Calculations on LaO$_{4}$TiTl (P4/nmm) with G0W0 from r²SCAN (remark: or more) yield an electron mass by G0W0, in the heaviest direction of 50 mₑ.